{"formula": "interstitial H near the interface of HfO2 on GaN(0001)", "case": "4.6 Å into the amorphous HfO2 from interface 2, the N face, (000-1), of GaN against HfO2, bonded to 1 O at charge +1, bonded to 3 Hf at charge -1", "xc": "HSE06", "remark": "one site in one model; a metastable level; the H stays a proton, with its electrons on the stack's own atoms; this method missed its lab check", "transition level above valence band of GaN (0/-1) [eV]": 1.57, "transition level below conduction band of GaN (0/-1) [eV]": 1.64, "transition level above valence band of amorphous HfO2 (0/-1) [eV]": 2.49, "transition level below conduction band of amorphous HfO2 (0/-1) [eV]": 3.07}
{"formula": "Al-vacancy defect near the interface of pseudomorphically strained Al0.25Ga0.75N on GaN(0001)", "case": "GaN (000-1) N-face against Al0.25Ga0.75N, interface 2, 6.1 Å into Al0.25Ga0.75N, site bonded to 4 N", "xc": "HSE06", "remark": "one site in one model; this method missed its lab check", "transition level above valence band of GaN (0/-1) [eV]": 1.35, "transition level below conduction band of GaN (0/-1) [eV]": 1.86, "transition level above valence band of Al0.25Ga0.75N (0/-1) [eV]": 1.62, "transition level below conduction band of Al0.25Ga0.75N (0/-1) [eV]": 2.09, "transition level above valence band of GaN (-1/-2) [eV]": 1.75, "transition level below conduction band of GaN (-1/-2) [eV]": 1.46}